rev-vdW-DF2 run on PtVGeSi (space group Pm, No. 6), -3% biaxial strain in the (001) plane finished: DOS within ~0.2 eV of EF = 0.612 states/eV per atom, strain energy = 19.55 meV/atom, direction-averaged in-plane stress σip (positive for tension) = -7.066 GPa
DFT (PBE) run on CuGaO2 (copper gallium oxide) (space group Cmc2_1, No. 36), +1.5% biaxial strain in the (001) plane finished: DOS within ~0.2 eV of EF = 0.354 states/eV per atom
optB88-vdW run on PtCoGeSi (space group P2_1/m, No. 11) finished: DOS within ~0.2 eV of EF = 0.220 states/eV per atom
DFT (PBE) run on Te (tellurium) (space group Pm-3m, No. 221) finished: DOS within ~0.2 eV of EF = 0.599 states/eV per atom, ⟨vF⟩ = 15.09 10⁵ m/s, relative energy E_rel (reference: P3221 structure) = 36.91 meV/atom
WC run on CoNiAu2Sn4 (space group C2/m, No. 12), -1.5% biaxial strain in the (001) plane finished: DOS within ~0.2 eV of EF = 0.520 states/eV per atom, strain energy = 4.173 meV/atom, direction-averaged in-plane stress σip (positive for tension) = -2.243 GPa
PW91 run on Fe3Ni2 (space group C2/m, No. 12), -2.25% uniaxial strain along [001] finished: DOS within ~0.2 eV of EF = 1.140 states/eV per atom, spin polarisation near the Fermi level = -33.23 %, highest spin magnetic moment among all atomic sites = 2.434 Bohr magnetons [measured: unstrained Fe0.6Ni0.4 (alloy, Fm-3m): ordered moment 2.44 μB (polycrystal, for Fe, 298 K, disordered, neutron scattering)]
PBEsol+SOC run on ZrReSe4, freestanding sheet, on the lattice of MoReSe4 finished: DOS within ~0.2 eV of EF = 0.668 states/eV per atom
TPSS run on ordered PdSn0.5Ge0.5 (space group Pmn2_1, No. 31), -3% uniaxial strain along [100], other dimensions held finished: DOS within ~0.2 eV of EF = 0.240 states/eV per atom
DFT (PBE) run on ordered Mg0.2Cd0.8Ag (space group P4/mmm, No. 123), -2% biaxial strain in the (110) plane finished: DOS within ~0.2 eV of EF = 0.245 states/eV per atom
BLYP run on Fe3Co3Si2 (space group R3m, No. 160), +1% biaxial strain in the (0001) plane finished: DOS within ~0.2 eV of EF = 0.485 states/eV per atom, spin polarisation near the Fermi level = -13.02 %, highest spin magnetic moment among all atomic sites = 2.737 Bohr magnetons
DFT (PBEsol) run on ThHg2 (space group P6_3/mmc, No. 194), -3.6% biaxial strain in the (10-10) plane, other dimensions held finished: DOS within ~0.2 eV of EF = 0.648 states/eV per atom, strain energy = 43.27 meV/atom, direction-averaged in-plane stress σip (positive for tension) = -8.260 GPa
DFT (PBEsol) run on NiAuSn8 (space group C222), -0.75% uniaxial strain along [010] finished: DOS within ~0.2 eV of EF = 0.384 states/eV per atom, uniaxial stress σ (positive in tension) = -0.672 GPa
r2SCAN meta-GGA run on NiSc (space group Pm-3m, No. 221), -3% biaxial strain in the (001) plane (remark: doubtful: the k-mesh, or the interpolation on it, may be too coarse) finished: DOS within ~0.2 eV of EF = 0.618 states/eV per atom
r2SCAN meta-GGA run on ordered W0.5Mo0.5N (space group P-3m1, No. 164), +1.5% uniaxial strain along [0001], other dimensions held finished: DOS within ~0.2 eV of EF = 0.448 states/eV per atom, ⟨vF⟩ = 7.356 10⁵ m/s
WC run on ordered Hf0.4Ti0.6N (space group C2/m, No. 12), -0.8% biaxial strain in the (001) plane finished: DOS within ~0.2 eV of EF = 0.395 states/eV per atom, strain energy = 2.402 meV/atom, direction-averaged in-plane stress σip (positive for tension) = -4.711 GPa
SCAN run on half-Heusler MgPtSb finished: DOS within ~0.2 eV of EF = 0.408 states/eV per atom, ⟨vF⟩ = 8.134 10⁵ m/s
DFT-LDA run on C40 vanadium disilicide, -3% uniaxial strain along [11-20] finished: DOS within ~0.2 eV of EF = 0.587 states/eV per atom
rev-vdW-DF2 run on Sn2SeTe3 (space group P3m1) finished: DOS within ~0.2 eV of EF = 0.564 states/eV per atom
DFT (PBE) run on FeTaS2Te2 (space group P-6m2, No. 187) finished: DOS within ~0.2 eV of EF = 1.101 states/eV per atom, spin polarisation near the Fermi level = -10.36 %, highest spin magnetic moment among all atomic sites = 1.953 Bohr magnetons
optB88-vdW run on MoVS4 (space group P-6m2), on the lattice of MoVSe4 (remark: doubtful: the average over energy may be far from the value at the Fermi level itself, and can even change the other way) finished: DOS within ~0.2 eV of EF = 0.234 states/eV per atom
DFT-LDA run on RbLi2CuS2 (space group P-6m2, No. 187) (remark: doubtful) finished: DOS within ~0.2 eV of EF = 0.043 states/eV per atom
r2SCAN meta-GGA run on TaWC2 (space group Pmm2, No. 25), +2% biaxial strain in the (001) plane, other dimensions held finished: DOS within ~0.2 eV of EF = 0.626 states/eV per atom, ⟨vF⟩ = 3.651 10⁵ m/s, strain energy = 22.72 meV/atom, direction-averaged in-plane stress σip (positive for tension) = 16.04 GPa
DFT-LDA run on 1T-tantalum diselenide (space group P-3m1, No. 164), -1% biaxial strain in the (0001) plane finished: DOS within ~0.2 eV of EF = 0.456 states/eV per atom, ⟨vF⟩ = 6.214 10⁵ m/s, strain energy = 2.395 meV/atom, direction-averaged in-plane stress σip (positive for tension) = -1.845 GPa
r2SCAN meta-GGA run on NbWO4 (space group Cmmm, No. 65), -2.4% uniaxial strain along [100] (remark: doubtful: the average over energy may be far from the value at the Fermi level itself, and can even change the other way) finished: DOS within ~0.2 eV of EF = 0.480 states/eV per atom